First-principles data

amorphous Ga-Zn oxide (Ga:Zn = 1:1), Zn atom (neighbours O at 1.90, 1.99, 2.01 and 2.07 Å; nearest metal Zn at 2.81 Å; 4.48 Å from the defect) at an O vacancy holding one H (charge 0; as H on metal; the missing O was bonded to 2 Ga and 1 Zn; nearest metals Ga at 1.8 Å, Ga at 1.8 Å, Ga at 3.5 Å, Zn at 3.6 Å and Zn at 3.6 Å)
functional: LAK on r2SCAN geometries
remark: a learned potential made the glass; this form is never the stable one in HSE06
atomic s spin population ρ_s in the PAW sphere: 0.003 electrons
n_p↑ − n_p↓ within the atomic PAW sphere: 0.002 electrons
d-projected spin population within the atomic PAW sphere: 0.001 electrons

Pca2₁ ZrO2 with Ba on 6.25% and Nb on 12.5% of the cation sites, unstressed, disorder represented by a single Zr26Nb4Ba2O64 quasirandom cell
functional: DFT-LDA
remark: not checked against measurements
mean electronic dielectric constant: 5.73

the third transition state in the aqueous cleavage of the Si-N bond of SiCl(OH)2-NHSiH3 (a cluster model of nitride with leftover Cl) by H2PO4⁻, 3 further explicit waters, etchant at 1 mol/L, associative path; at this point: Si-N breaks
functional: B3LYP-D4/C-PCM
Si–N_LG distance (LG: leaving group): 2.587 Å
imaginary frequency (absolute value): 151 cm⁻¹

amorphous In2O3 (a-In2O3), O atom (bonded to 3 In at 2.09 to 2.17 Å), sample 5, generated by quenching, no defect introduced
functional: LAK on r2SCAN geometries
remark: such values missed their lab check; a learned potential made the glass
oxygen-17 quadrupolar coupling C_Q: 3.75 MHz

WSe2, W knock-on, 2H phase, Se coordination 6, 150 atoms, 0 K, r2SCAN+rVV10 a and c, Miller-Bravais recoil direction [-0.32 1 -0.68 -0.47], 16° from the nearest bond, impact parameter 0.7 Å relative to the Se atom 2.4 Å ahead
functional: r2SCAN molecular dynamics
max. PKA displacement (E_PKA = 27.1 eV): 3.99 Å
max. PKA displacement (E_PKA = 29.7 eV): 4.15 Å
max. PKA displacement (E_PKA = 35.7 eV): 4.27 Å
max. PKA displacement (E_PKA = 39.1 eV): 4.78 Å
max. PKA displacement (E_PKA = 42.8 eV): 4.80 Å

amorphous oxide of In and Ga in the atomic ratio 3:1, In atom (neighbours O at 2.04, 2.07, 2.09, 2.26 and 2.29 Å; nearest metal Ga at 3.09 Å; 2.31 Å from the defect) at an O vacancy (charge +2; the missing O was bonded to 2 In and 2 Ga; nearest metals Ga at 2.3 Å, In at 2.3 Å, Ga at 2.4 Å, In at 2.6 Å and Ga at 3.4 Å)
functional: r2SCAN meta-GGA
remark: not checked against measurements; a learned potential made the glass; includes a lasting rearrangement of the glass; without the cell's charged background, about 0.2 eV higher per unit of positive charge; with the core hole its sign may differ
In 1s XPS binding energy shift (initial-state approximation) referenced to the mean of all In sites in the defect-free film: 0.44 eV
In 1s binding energy shift in the initial-state approximation, relative to the same atom without the defect: 0.67 eV

splitting of surface-bound CH3CH2OH into surface-bound CH3CHOH and one H adatom on Mo(110) with C6H5C2H5 preadsorbed at an areal density of 1.7 nm⁻², 1.75 nm² cell, PhEt: ethylbenzene
functional: r2SCAN+rVV10//rev-vdW-DF2
remark: the same calculation in rev-vdW-DF2 missed its lab check on clean surfaces' barriers; the search may have missed a lower arrangement of the layer
energy barrier for the surface reaction from the adsorbed initial state: 0.64 eV
activation energy of the reverse reaction from the separately adsorbed products: 1.19 eV

cluster of 3 Mn atoms on Si(111) with each top Si atom bonded to one CH3, most favorable lying-down configuration
functional: r2SCAN+rVV10
remark: may include a change of the surface itself
shortest intracluster Mn–Mn distance: 2.77 Å
distance to the nearest surface H atom: 2.82 Å
Q_Bader of the cluster: 0.11 e
cluster net spin magnetic moment from Hirshfeld analysis: 14.7 μB
cluster adhesion energy referenced to the unrelaxed gas-phase cluster in its supported shape (positive means bound): 0.47 eV

amorphous In-Zn oxide (In:Zn = 2:1), In atom (bonded to 6 O; 3.69 Å from the defect) at interstitial H (charge -1; as H on metal; nearest metals Zn at 1.7 Å, In at 1.9 Å, Zn at 2.8 Å, Zn at 3.0 Å and Zn at 3.4 Å)
functional: LAK on r2SCAN geometries
remark: such values missed their lab check, which had only other elements; a learned potential made the glass; usually not the lowest form at this charge; includes a lasting rearrangement of the glass
QCC C_Q for In-115: 173 MHz

bare Pt(111) slab, F atom (in F5Mo; bonded to Mo; one of 5 alike) of the adsorbed product of the step MoF6 → MoF5* + F*, surface coverage 0.94 nm⁻²
functional: r2SCAN on r2SCAN+rVV10 geometries
remark: the program warned about the relaxation's electronic state; the product may have lower forms; a charge-transfer final state, so the main line may lie higher
Q_Bader of F (final state, incl. core-hole charge): 0.04 e
increase in the adsorbate's Bader electron population with the core hole (an overestimate of the charge transfer): 0.86

bare TiN(100), ordered monolayer of the thiol C7H8S (R-SH → RS* + ½ H2, R = benzyl), 3.2 molecules per nm², 2 per cell
functional: rev-vdW-DF2
remark: this kind of calculation missed its lab check
ML thickness (top atom of uncoated substrate to top atom of film, leaving out H): 6.0 Å

clean (111) surface of bixbyite Sc2O3, reaction Sc* + CH3COOH(g) → Sc(CH3COO)* + H* (on O) at a top Sc atom (originally bonded to 5 O), 1.67 nm² supercell
functional: RPBE//r2SCAN+rVV10
remark: not checked against measurements; a state may be metastable
ΔE of ligand uptake: -1.29 eV

bare ruthenium (0001) substrate, band of the symmetric Ru-C stretch of CH3 bonded to two Ru (one mode per cell) at the reacting site after the step AlMe3 → AlMe2* + Me*, 1.0 nm² surface cell
functional: rev-vdW-DF2
remark: such values missed their lab check in r2SCAN+rVV10; the product may have lower forms
harmonic frequency ω: 427 cm⁻¹

amorphous Si3N4 with NH2 and NH surface densities of 4.3 and 4.3 nm⁻², etch step (*N)3Si(NH2) + HF(g) → (*N)3SiF + NH3(g) (HF replacing NH2, with a neighbouring group of the surface as the proton's relay), Si site with initial Si-N bond lengths of 1.72, 1.75, 1.77 and 1.77 Å, cleavage of the 1.72 Å bond, 1.16 nm² surface cell
functional: r2SCAN+rVV10
remark: this method missed its lab check on barriers; its edge-sharing tetrahedra may be unusually reactive; one patch of a glass that a learned potential made; one site of one small amorphous model; the surface is metastable, as it has a lower form
forward barrier from the adsorbed state: 1.27 eV
barrier height relative to the separated reactants: 0.26 eV
backward activation energy E_a,b (adsorbed products as reference): 1.56 eV
overall reaction barrier, taken as the greatest climb from any state to a later one on the energy profile including desorption: 1.27 eV

cubic Au in Fm-3m, N interstitial at the (111) coherent twin boundary, referenced to its energetically preferred bulk position
functional: PBEsol on rescaled r2SCAN geometries (VASP)
remark: not checked against measurements
E_seg (1.8 Å from the fault midplane, coordinated by 4 Au): -0.083 eV

gas-phase conversion of Ti(NH2)3Br to Ti(NH2)4 via protonolysis by NH3 with release of HBr
functional: collision-limit rate theory on CCSD(T)//ωB97X-D3(BJ)
remark: the same calculation in ωB97M-V missed its lab check on rates; no saddle was found, and the real rate may be far lower
log10 k_∞ at 100 °C (upper limit, k_∞ in cm³ molecule⁻¹ s⁻¹): -23.7
log10 k_∞ at 200 °C (upper limit, k_∞ in cm³ molecule⁻¹ s⁻¹): -20.6
log10 k_∞ at 300 °C (upper limit, k_∞ in cm³ molecule⁻¹ s⁻¹): -18.5
log10 k_∞ at 400 °C (upper limit, k_∞ in cm³ molecule⁻¹ s⁻¹): -17.0

amorphous Ga-Zn oxide (Ga:Zn = 2:1), O atom (bonded to 1 Ga and 2 Zn; 3.32 Å from the defect) at interstitial H (charge +1; as a hydroxyl; nearest metals Zn at 2.4 Å, Ga at 2.4 Å, Ga at 2.6 Å, Zn at 2.6 Å and Ga at 2.8 Å)
functional: LAK on r2SCAN geometries
remark: such values missed their lab check; a learned potential made the glass; includes a lasting rearrangement of the glass
oxygen-17 quadrupolar coupling C_Q: 4.38 MHz

a free-standing (101) film of 6 cation layers cut from anatase (I41/amd) TiO2, 2×1 cell, bare, doped with 1 Zr for Ti per 39 Å² cell, dopants in the middle layers
functional: one-shot HSE06 on r2SCAN+rVV10 orbitals and geometries
remark: not checked against measurements
solution energy (taking up monoclinic ZrO2 and giving off rutile TiO2): 0.545 eV per Zr

zinc-blende GaAs in F-43m, Si on As's site next to Si on As's site, charge -1, spin 1/2, about C2v symmetry, nucleus: Ga with 2 Si at 2.43 to 2.44 Å and 2 As at 2.46 Å, 2.43 Å from the atom with the most spin
functional: r2SCAN on HSE06 geometries
remark: probably depends on the cell's size; the isotropic part lacks core polarization; in a test radical the isotropic part was over 25% off the all-electron value
Fermi contact term for ⁶⁹Ga: -80.0 MHz
b(⁶⁹Ga) (axial hf term, A∥ = a + 2b): 29.9 MHz

uncovered (110) surface of SnO2 with the rutile structure, ordered monolayer of the amine C10H6F17N (R-NH2 → RNH2*, R = 1H,1H,2H,2H-perfluorodecyl), molecules packed at 3.11 per nm², 2 to a cell
functional: rev-vdW-DF2
remark: this kind of calculation missed its lab check; sensitive to the slab's thickness; such tilts were far too large
average cant angle of the tails, measured from the surface normal: 41.5 degrees

bare Cu(111) slab, surface Cu atom (bonded to 9 Cu, and to O of the adsorbate; 0.1 Å above the adsorbate-free surface's top heavy atom) beside intact adsorbed Si(OEt)4, surface coverage 0.67 nm⁻²
functional: r2SCAN ΔSCF on r2SCAN+rVV10 geometries
remark: its lab check passed, but had no case like this
Cu 2p3/2 BE (vs. E_F, one-point calibration to experiment): 932.51 eV
Cu 2p3/2 binding energy shift relative to the substrate peak: -0.29 eV
Cu 2p3/2 initial-state shift vs. the substrate line: -0.41 eV
final-state (screening) contribution to the Cu 2p3/2 binding energy shift from the substrate line: 0.12 eV

amorphous oxide of In and Ga in the atomic ratio 1:5, O atom (bonded to 1 In and 2 Ga; 3.13 Å from the defect) at interstitial H (charge -1; as a hydroxyl; nearest metals Ga at 2.5 Å, In at 2.7 Å, Ga at 2.7 Å, Ga at 2.9 Å and Ga at 2.9 Å)
functional: r2SCAN meta-GGA
remark: not checked against measurements; a learned potential made the glass; metals trap two of the electrons, and in HSE06 such forms are almost never as stable as charge +1; without the cell's charged background, about 0.2 eV higher per unit of positive charge; with the core hole its sign may differ
O 1s XPS binding energy shift (initial-state approximation) referenced to the mean of all O sites in the defect-free film: 0.06 eV
O 1s binding energy shift in the initial-state approximation, relative to the same atom without the defect: -0.01 eV

the first transition state in the aqueous cleavage of the Si-N bond of Si(OH)2F-NHSiH3 (a cluster model of silicon nitride) by H3PO4 with H3O⁺, 3 further explicit waters, etchant at 1 mol/L, its parts already together, associative path; at this point: Si-O forms
functional: B3LYP-D4/C-PCM
Si–N_LG distance (LG: leaving group): 1.820 Å
imaginary frequency (absolute value): 32 cm⁻¹
internuclear distance of the nascent Si–O bond: 2.416 Å
angle between the forming bond and the leaving-group bond: 76 degrees

ordered Hf0.5Zr0.5O2 in Pc, point defect Sb_Hf, polar orthorhombic phase, Hf and Zr in alternate (001) planes, charge 0, spin 1/2, about C1 symmetry, nucleus: Hf with 7 O at 2.06 to 2.26 Å, 3.69 Å from the atom with the most spin
functional: HSE06 hybrid DFT
remark: this charge is never the stable one; the isotropic part lacks core polarization
¹⁷⁷Hf principal hyperfine coupling constant (smallest in magnitude): 3.40 MHz
intermediate-magnitude principal value of the ¹⁷⁷Hf hyperfine tensor: 3.77 MHz
largest-magnitude principal value of the ¹⁷⁷Hf hyperfine tensor: 5.52 MHz